Calculated properties

| Formula | Symmetry | Case | Method | Remark | Result |
|---|---|---|---|---|---|
| monoclinic HfO2 | P21/c | vanadium (V, which isn't a vacancy) on Hf's site, charge +2, spin 1/2, about C1 symmetry, nucleus: O with 3 Hf at 2.14 to 2.20 Å and 1 O at 2.44 Å, with the most spin | HSE06 | a lower, rearranged state exists | atomic p spin population ρp (PAW sphere) 0.627 electrons |
| polar orthorhombic (Pca21) ZrO2 with N on 1.56% of the anion sites and H on 1.56% of the anion sites | - | stress-free, Zr32O62NH cell, lowest unconstrained path found for polarization reversal in 32 formula units | LDA | not checked against measurements; its saddle is one of uniform reversal | polarization switching barrier 34.0 meV per formula unit |
| Mo(110)-(2×1) with 0.5 ML of O in threefold hollow sites | - | F atom (in C5HF6O2; bonded to C; one of 6 alike) of reacted hexafluoroacetylacetone (enol) (split into C5HF6O2 (on Mo) and H (on O)), areal coverage of 0.89 per square nanometer | r²SCAN ΔSCF on r²SCAN+rVV10 geometries | not checked against measurements; other products may be lower | core-level F 1s binding-energy shift (relative to F bonded to C in gaseous Hhfac, a mean over 6 such atoms, after adding the adsorbate-free surface's work function) -2.45 eV; initial-state part of the F 1s shift (relative to F bonded to C in gaseous Hhfac, a mean over 6 such atoms, after adding the adsorbate-free surface's work function) -0.14 eV; final-state (screening) part of the F 1s shift (relative to F bonded to C in gaseous Hhfac, a mean over 6 such atoms, after adding the adsorbate-free surface's work function) -2.31 eV |
| rutile (titanium dioxide) | - | Mn atom occupying a Ti lattice site, charge 0, spin 3/2, about D2h symmetry, nucleus: O with 1 Mn at 1.90 Å and 2 Ti at 1.93 to 2.00 Å, 1.9 Å from the atom with the most spin, mean of 4 alike | r²SCAN on HSE06 geometries | - | ¹⁷O NQCC -3.74 MHz; net spin within the atom's Voronoi cell 0.026 electrons |
| monoclinic zirconia | - | Be atom occupying a Zr lattice site, total magnetic moment 1 μB for q = -1 and 0 μB for q = -2 | HISS | it has rearranged away from the named sites; one charge is never the lowest (negative U) | ΔQ in the one-dimensional configuration coordinate diagram (-1/-2) 2.56 amu^½ Å; ΔR_max between charge states -1 and -2 0.22 Å |
| alpha-quartz silica | No. 154 | Zr–Li defect pair (Zr_Si–Li_i), total magnetic moment 0 μB for q = +1 and 1 μB for q = 0 | DD-r²SCAN | such values missed their lab check | vertical transition energy for radiative electron capture, initial charge state +1 1.48 eV; vertical photoionization energy for electron emission from charge state 0 4.24 eV; vertical photoluminescence energy for hole capture at charge 0 6.34 eV; vertical hole photoionization energy of the defect in charge state +1 9.10 eV |
| amorphous InGaO_x (In/Ga = 1/1) | - | Ga atom (bonded to 4 O; to 5 O without the defect; 2.19 Å from the defect) at an O vacancy (charge +2; the missing O was bonded to 3 Ga; nearest metals Ga at 2.0 Å, Ga at 2.2 Å, Ga at 2.3 Å, Ga at 3.2 Å and In at 3.5 Å) | LAK on r²SCAN geometries | such values missed their lab check; a learned potential made the glass | quadrupole interaction constant C_Q of the ⁷¹Ga nucleus 12.9 MHz |
| 4H-silicon carbide | No. 186 | C antisite on the Si site neighboring a vanadium atom occupying a Si lattice site, 4H polytype, charge +1, on the Si site with 4 C at 1.88 to 1.89 Å and the Si site with 4 C at 1.89 to 1.90 Å, atom: C with 4 C at 1.66 to 1.67 Å, part of the defect | r²SCAN | - | ground-state q_Bader(C) 0.10 e |
| the (11-27)[1-100] symmetric tilt grain boundary in hcp Re | - | - | PBEsol + Landauer transport | the same calculation in r2SCAN missed its lab check; may depend on the cell's size | specific resistance 0.984 fΩ m²; mean electron reflection probability 58.8 %; specific Landauer conductance (per unit area) 0.5977 ×10¹⁵ S/m² |
| H2* → 2 H* on Al/Rh-terminated RhAl(110) with 4.9 I atoms per nm² preadsorbed | - | supercell area of 1.01 nm² | optB88-vdW//rev-vdW-DF2 | the same calculation in rev-vdW-DF2 missed its lab check on clean surfaces' barriers | Ea from the adsorbed reactant 0.07 eV; reverse reaction barrier with respect to separately adsorbed products 0.51 eV; transition-state energy relative to the gas-phase reactant -0.03 eV; change in apparent activation energy relative to the clean surface, both measured from the gas phase 0.35 eV |
| amorphous Ga-Zn oxide (Ga:Zn = 5:1) | - | Zn atom (neighbours O at 1.88, 1.95, 2.00 and 2.07 Å; nearest metal Ga at 2.98 Å; 2.33 Å from the defect) at interstitial H (charge +1; as a hydroxyl; nearest metals Ga at 2.3 Å, Zn at 2.3 Å, Ga at 2.6 Å, Ga at 2.7 Å and Ga at 2.8 Å) | HSE06 ΔSCF on r²SCAN geometries | not checked against measurements; a learned potential made the glass; includes a lasting rearrangement of the glass; without the cell's charged background, about 0.2 eV higher per unit of positive charge | Zn 2p core-level shift (CLS) from the mean Zn binding energy in the pristine film -0.03 eV |
| vanadium aluminum carbide | No. 194 | migration of the W interstitial | optB86b-vdW on r²SCAN geometries | not checked against measurements; a structure wasn't relaxed in its final electronic state | migration barrier within the (001) plane 1.05 eV; upper-bound activation energy for migration in three dimensions 4.42 eV; highest saddle-point energy along the W diffusion path relative to bulk W 5.59 eV; E_int − E_min, with E_int for the true interstitial and E_min for the lowest-energy form, on a host site 0.32 eV; interstitial migration energy Em along a path that never takes a substitutional site 0.93 eV |
| zinc-blende ZnSe | F-43m | P on Se's site, charge -1, no free-carrier scattering | PBEsol (partly with r²SCAN force constants) + T-matrix and Boltzmann transport | the same calculation in r2SCAN missed its lab check on dopants that give free carriers; the defect's scattering is probably a little low | threshold defect concentration (10% decrease in lattice thermal conductivity κ_lat, 300 K) 1.1e+20 per cm³ |
| cobalt monosilicide | No. 198 | migration of the Br interstitial, kick-out path with Br replacing Co, in 1 bar Br2, treated as a dilute solid solution with no compound precipitation | RPBE + harmonic transition-state theory on rescaled r²SCAN geometries and vibrations | not checked against measurements; the small cell strains the interstitial, raising its energy; the small cell strains the saddle, raising its energy; one saddle of the network is mostly a move of host atoms, with an assumed prefactor; an unconverged hop may be higher | log10 permeability in atoms/(m·s) at 100 °C -135.0; log10 permeability in atoms/(m·s) at 400 °C -67.3; log10 permeability in atoms/(m·s) at 800 °C -36.0 |
| zinc-blende AlAs | F-43m | vacancy of Al, net spin 1 μB at charge -2 and 0 μB at charge -3 | r²SCAN | this method missed its lab check | (2-/3-) thermodynamic transition level above the valence band edge 1.18 eV; (2-/3-) thermodynamic transition level below the conduction band edge 0.63 eV |
| diamond(111), with one H on each top C atom, after replacing 13.7 H per nm² by Cl | - | removal of one surface atom as CCl(g), 0.88 nm² supercell | rev-vdW-DF2//r²SCAN+rVV10 | not checked against measurements; an upper bound; its electronic state is in doubt; this coverage is unstable against its neighbours, or a lower structure was missed | energy required for removal at the least strongly held site found, any ligands being taken from the surface 5.69 eV |